DFT results

With r²SCAN with HSE06 band edges, we obtain for a calcium self-interstitial in Ca2Ta2O7 (#12) (remark: further charges may be stable) an ε(2+/+) − Ev of 4.76 eV, an Ec − ε(2+/+) of 1.49 eV, an ε(+/0) − Ev of 5.03 eV and a donor ionization energy (+/0) of 1.22 eV.